First-principles data

Calculations on AlAsSe in P2₁/m with HSE06+D3 yield a calculated smallest valence-to-conduction band gap at the same k-point of 1.884 eV, an arithmetic mean of the Voigt and Reuss shear moduli of 10.28 GPa, a Hill-averaged Young's modulus of 25.58 GPa and a VRH Poisson's ratio of 0.243. Calculations on ordered Ga₂.₅Al₀.₅NAs₂ in Cm with SCAN (remark: doubtful: it includes the strain energy of another functional's geometry) yield a ΔH_f of -0.27 eV per atom. With r2SCAN meta-GGA, we obtain for Ag₄Ni₅ intermetallic in I4/mmm a calculated band-gap energy of 0.00 eV. With rSCAN, we obtain for Pb7SnSe8 in Fm-3m an atomic volume of 29.0 Å3/atom. With r2SCAN meta-GGA, we obtain for the indium gallium aluminum arsenide In₂Ga₃AlAs₆ in P1 (ordered, space group C2, 43% unlike pairs) an atomic volume of 24.5 Å3/atom. With GGA-PBEsol, we obtain for CrCo2PdN in P4/mmm (+1.6% uniaxial strain along [001]) an atomic volume of 10.8 Å3/atom. With PET-OMat-S (machine-learned potential), we obtain for CoPtAl2 in P21 (+0.75% uniaxial strain along [100]) an atomic volume of 13.6 Å3/atom. Calculations on InGaTe2 in I222 (at 1 GPa) with PET-OMat-S (machine-learned potential) yield an atomic volume of 29.9 Å3/atom.